We ran r²SCAN on an In atom (bonded to 5 O; to 6 O without the defect; 2.37 Å from the defect) at an O vacancy (charge +2; the missing O was bonded to 2 In and 2 Zn; nearest metals Zn at 2.2 Å, In at 2.4 Å, In at 2.4 Å, Ga at 3.0 Å and Zn at 3.5 Å) in non-crystalline InGaZnO4 (remark: such values missed their lab check, which had only other elements; a learned potential made the glass; includes a lasting rearrangement of the glass) and found that its ¹¹⁵In quadrupole coupling C_Q (eQV_zz/h) is 332 MHz and its quadrupolar asymmetry parameter ηQ is 0.82.